{"compound": "gaseous Ir(EtCp)(C2H4)2", "system": "name: (ethylcyclopentadienyl)bis(ethylene)iridium", "method": "B2GP-PLYP-D3(BJ)//ωB97X-D3(BJ)", "remark": "not checked against measurements; the ion is at best metastable", "EA_ad [eV]": -0.57, "anion VDE [eV]": 0.32}
{"compound": "baddeleyite-type HfO2", "system": "Hf interstitial, overall spin moment 0 μB when the defect charge is +2, 1 μB when it is +1", "method": "HSE06", "remark": "a lower electronic state was found; the host also self-traps holes; such energies were too low in their lab check", "vertical emission energy for radiative hole capture at charge state +1 [eV]": 3.48, "vertical photoionization energy for hole emission from charge state +2 [eV]": 5.06}
{"compound": "Σ5 (001) twist grain boundary in diamond-cubic C", "method": "r²SCAN", "remark": "not checked against measurements", "grain-boundary energy, γ_GB [J/m^2]": 4.887, "GB excess volume per unit area [Å]": 0.33}
{"compound": "In in place of one W atom in the top plane of the W(110) surface", "method": "BEEF-vdW on rescaled rev-vdW-DF2 geometries", "remark": "the same calculation in rev-vdW-DF2 missed its lab check on pure metals", "reaction energy of In-for-W substitution by InH3 gas, with 3/2 H2(g) and solid W as by-products [eV]": -2.80, "segregation energy relative to the equivalent site 4.4 Å below the surface (negative if this site is favored) [eV]": -2.84}
{"compound": "hydroxylated (101) surface of α-cristobalite SiO2, 4.9 OH nm⁻², all single silanols", "system": "reaction O-Ru(EtCp)* + H2O → O-Ru(OH)* + EtCpH (co-reactant's ligand exchange; following O-H* + Ru(EtCp)(dmpd) → O-Ru(EtCp)* + Hdmpd; the grafted Ru is bonded to one O and one OH of the surface; dmpd = 2,4-dimethylpentadienyl), 1.63 nm² surface cell", "method": "ωB97M-V//r2SCAN+rVV10", "remark": "r2SCAN+rVV10 missed its lab check on barriers; a lower path may exist; a spin crossing wasn't calculated", "activation energy with respect to the adsorbed reactant [eV]": 1.58, "TS energy vs. separated reactants [eV]": 0.71, "reverse barrier from an intermediate [eV]": 0.46, "overall energy barrier including desorption (largest rise from any state to a later one) [eV]": 3.89}
{"compound": "Cu", "space_group": "Fm-3m", "system": "substitutional Cl-P pair (both on Cu sites), 108-site supercell, pair separation 4.59 Å, lattice-site separation 4.37 Å, 2 common host neighbors", "method": "r²SCAN", "remark": "this method missed its lab check on indium's pairs in Cu and Ag", "E_bind (> 0 attractive, < 0 repulsive) [eV]": -0.072}
{"compound": "Si-H cleavage reaction between the F⁻ anion and silicon in aqueous media (cluster model: Si(SiH3)3-H)", "system": "reactants plus 3 explicit H2O, etchant conc. 1 M, direct non-adduct route", "method": "DLPNO-CCSD(T)/CBS//B3LYP-D4 plus ωB97M-V/SMD solvation", "remark": "this method missed its lab check", "Gibbs free energy of association of the separated reactants into the reactant complex at 25 °C [kJ/mol]": 36.5, "ΔG_TS relative to the free reactants at 25 °C (Si–F formed, Si–H broken, H transferred) [kJ/mol]": 140.4, "G_rel of the product complex (25 °C, reference: infinitely separated reactants) [kJ/mol]": 15.8}
{"compound": "formation of Zn(C2H5)* and hfac* from Zn(C2H5)(hfac)* on the Ru(0001) substrate", "system": "hfac: hexafluoroacetylacetonate", "method": "optB88-vdW//rev-vdW-DF2", "remark": "this method puts whole depositions too far uphill", "Δ_rE for separately adsorbed species [eV]": 0.00}